Computed values

MACE-MPA-0 (machine-learned potential) predicts that Pt$_3$Ni$_4$ [Immm] has a bulk modulus K of 222 GPa. rVV10 gives a manganese dopant on a silicon site in 1T-silicon ditelluride [P$\bar{3}$m1] (1 in every 9 substituted) a substitution energy of -0.97 eV. MVS predicts that Na$_2$Li$_2$MgZnTe$_4$ [Cm] has a m$_h$* (harmonic average over directions) of 0.683 m0. SOGGA gives K$_2$HSBr [P2$_1$/m] a calculated largest energy gap near the Fermi level of 3.418 eV and a calculated HOMO-LUMO energy gap ΔE$_{HL}$ of 3.418 eV. hybrid DFT (HSE06) gives BaSr$_2$Mg$_2$In$_2$ [R$\bar{3}$m] (remark: doubtful: it includes the strain energy of another functional's geometry) a ΔE$_f$ of -0.32 eV atom⁻¹. DFT-PBEsol predicts that K2NaP [P63mc] has a V/N of 31.2 A^3/atom. optB88-vdW predicts that Ag$_2$TeS$_2$Se [Cmc2$_1$] has a conduction-band effective mass of 1.17 m0. DFT (r2SCAN) gives Fe$_5$CoNi$_4$ [P4/m] a magnetic moment per atom of 1.90 μB/atom. DFT (r2SCAN) predicts that neutral iridium on the gallium site in Sc$_3$Ir$_2$Ga$_3$ [P31m] (relative to the pure elements, supercell of 24 atoms) has a formation energy of 0.06 eV. DFT (r2SCAN) gives a lanthanum dopant on a tantalum site in A15 Ta$_3$Au (1 in every 24 substituted) a cell parameter a of 5.249 angstrom, an average distance from the impurity site to the 14 nearest atoms of 3.148 angstrom and a relative variation of the volume per atom of 2.254 %. DFT-PBEsol predicts that Cd substituting for Na in K3NaCu2As2 [Pm] (1 in 4) (remark: doubtful) has a substitution energy of 1.05 eV. r²SCAN+D3(BJ) predicts that a neutral Li vacancy in LiCl [F-43m] (54-atom cell, Cl-rich) has a formation energy of 1.41 eV.